r2SCAN run on ordered ZnSn0.5Ge0.5N2 (Pc) finished: optical dielectric constant calculated with r2SCAN = 6.22
r2SCAN run on Cs2 F3 O8 Rb3 Sr2 Ta2 (P-1) finished: optical dielectric constant calculated with r2SCAN = 2.37
r2SCAN run on Al2 B6 Mg1 O18 Sr5 (R-3) finished: optical dielectric constant calculated with r2SCAN = 3.02
r2SCAN run on O24 Si1 Sr23 (Cm) finished: optical dielectric constant calculated with r2SCAN = 3.64
r2SCAN run on kesterite copper zinc germanium sulfide finished: optical dielectric constant calculated with r2SCAN = 8.19; vs expt.: Cu2ZnGeS4 (phase not stated): electronic permittivity 6.3 (Sellmeier extrapolation to infinite wavelength, spectroscopic ellipsometry)
r2SCAN run on Be2 Po1 Te1 (Pna21) finished: optical dielectric constant calculated with r2SCAN = 7.51
r2SCAN run on Al4AsP3 (P63mc) finished: optical dielectric constant calculated with r2SCAN = 7.59
r2SCAN run on Al2 Li2 O16 Te1 W3 (P2) finished: optical dielectric constant calculated with r2SCAN = 4.23